* BrCs2I3Pb (space group Immm): MACE-MPA-0 (machine-learned potential) (remark: without LO-TO splitting) highest zone-center phonon 88 cm⁻¹
* I6Na2Pt (space group R-3): PET-OMat-S+D3(BJ) (machine-learned potential) (remark: without LO-TO splitting) highest zone-center phonon 174 cm⁻¹
* MgNiPt2 (space group I4/mmm): EAM (force field) (remark: doubtful: it relaxed to a cell whose proportions differ from the given one's by over 8%; without LO-TO splitting) highest zone-center phonon 416 cm⁻¹
* W4Pt5Cu (space group P4/mmm): DFT-PBEsol (remark: without LO-TO splitting) highest zone-center phonon 222 cm⁻¹
* ordered Ti2Ge0.5Si0.5 (space group P4/mcc): MACE-MPA-0 (machine-learned potential) (remark: without LO-TO splitting) highest zone-center phonon 314 cm⁻¹
* Cu2MgPdSc4 (space group R-3m): DFT-PBEsol (remark: without LO-TO splitting) highest zone-center phonon 298 cm⁻¹
* Hf3RuZn2 (space group P4/mmm): DFT-PBEsol (remark: without LO-TO splitting) highest zone-center phonon 185 cm⁻¹
* Al3PdSc3Si2 (space group P-62m): PET-OMAD-S (machine-learned potential) (remark: without LO-TO splitting) highest zone-center phonon 366 cm⁻¹